Compound & Space group & System & Theory & Tunneling current density at 0.3 V reverse bias [log₁₀ of A/cm²] & Area-specific tunnel resistance at V = 0 [log₁₀ of Ω cm²] & J$_{peak}$ (forward tunnelling) [log₁₀ of A/cm²] \\
\hline
BiCaNaRb$_{2}$Se & P4/nmm & donors: 10, acceptors: 10, bias: 0.3 & Kwant, on bands from HSE06 with spin-orbit coupling & 4.8 & -4.2 & 2.4 \\